DFT results

Within r²SCAN+rVV10, Li4GeO4 (lithium orthogermanate) (C2) is found to have a calculated density of 3.17 g cm⁻³, a formation energy with respect to competing phases of 48 meV per atom and an E_coh of 4.57 eV per atom.
Experimentally, FeF3 (R-3c) has a cohesive energy of 4.25 eV per atom (heats of formation). Experimentally, FeF3 (hexagonal) has a density of 3.52 g/cm³. Within DFT (r2SCAN), pyr-ferric fluoride is found to have a calculated density of 2.71 g cm⁻³, a formation energy with respect to competing phases of 35 meV per atom and an E_coh of 4.41 eV per atom.
ordered Cs0.5Rb0.5NbO3 (P-1) was studied in DFT (r2SCAN), where its calculated density equals 4.70 g cm⁻³ and its E_coh equals 5.85 eV per atom.
Experimentally, Zn0.5Ni0.5Fe2O4 (alloy, spinel, Fd-3m) has a density of 5.35 g/cm³ (ceramic, 298 K, X-ray density, X-ray diffraction). Within DFT (r2SCAN), Fe4NiO8Zn (R3m) is found to have a calculated density of 5.39 g cm⁻³, a formation energy with respect to competing phases of 25 meV per atom and an E_coh of 5.00 eV per atom.
CuLa3O6 (P2/m) (spin-paired calculation) was studied in DFT (r2SCAN), where its calculated density equals 6.44 g cm⁻³ and its E_coh equals 6.25 eV per atom.
Li2O2·2H2O (Immm) was studied in DFT (r2SCAN), where its calculated density equals 1.35 g cm⁻³, its formation energy with respect to competing phases equals 113 meV per atom and its E_coh equals 3.59 eV per atom.
When TlI (yellow rhombic, Cmcm) is measured, the density is 7.1 g/cm³. Within DFT (r2SCAN), TlI (thallous iodide) (Fm-3m) is found to have a calculated density of 6.27 g cm⁻³.
BaCsFe2NO3 (P-1) was studied in DFT (r2SCAN), where its calculated density equals 5.32 g cm⁻³ and its E_coh equals 4.75 eV per atom.
Al2CeO6Pu (I-42m) was studied in r²SCAN+U, where its calculated density equals 8.32 g cm⁻³ and its formation energy with respect to competing phases equals 3 meV per atom.
Sr2MgCd (Fm-3m) was studied in DFT (r2SCAN), where its calculated density equals 3.72 g cm⁻³, its E_coh equals 1.77 eV per atom and its DOS at the Fermi level equals 0.79 per eV per atom.
Within DFT (r2SCAN), PbPdO4 (P2/m) is found to have a calculated density of 8.57 g cm⁻³, a formation energy with respect to competing phases of 52 meV per atom and an E_coh of 3.71 eV per atom.
BCrFe (Ima2) was studied in DFT-PBE, where its calculated density equals 7.38 g cm⁻³, its formation energy with respect to competing phases equals 10 meV per atom, its E_coh equals 5.44 eV per atom and its DOS at the Fermi level equals 0.61 per eV per atom.